Computed values

When orthorhombic Pd4Co2Fe2As3P (Fmm2) is calculated with OFR2 (remark: doubtful: it includes the strain energy of another functional's geometry), the mixing enthalpy with respect to P-4m2 FeCoPd2P2 and P-4m2 FeCoPd2As2 is -6.465 meV/atom. When orthorhombic Pd2CoFeAsP (I212121) is calculated with OFR2 (remark: doubtful: it includes the strain energy of another functional's geometry), the mixing enthalpy with respect to P-4m2 FeCoPd2P2 and P-4m2 FeCoPd2As2 is 1.780 meV/atom.